Simulation summary

PBE gives VTaO5 [#6] (remark: doubtful) a calculated lowest direct band-gap energy E_dir of 1.284 eV.
GLLB-SC predicts that Ge3SSeTe [Cm] (remark: doubtful) has a hole conductivity effective mass (directional harmonic mean) of 0.188 m₀.